crystal  symmetry  case  theory  remark  result  measured
monoclinic ScGa$_{3}$O$_{6}$ (scandium gallium oxide)  Cm  -  DFT-PBE  -  calculated widest gap near the Fermi level 2.815 eV; calculated gap between filled and empty levels 2.815 eV  -
trigonal Se  P3$_{1}$21  neutral single vacancy (VSe), 27-atom cell  HSE06@PBE  doubtful  calculated widest gap near the Fermi level 0.825 eV  undoped Se (trigonal, P3121): band gap = 1.87 eV
GaAlS3  R-3  -  DFT-HSE06  -  calculated widest gap near the Fermi level 2.631 eV; calculated gap between filled and empty levels 2.631 eV  -
trigonal CdZn$_{2}$O$_{3}$ (cadmium zinc oxide)  P3m1  In replacing Zn (InZn) (site 1 of 2), 1 in 8  DFT-r2SCAN  -  calculated widest gap near the Fermi level 0.267 eV; calculated gap between filled and empty levels 0.000 eV  -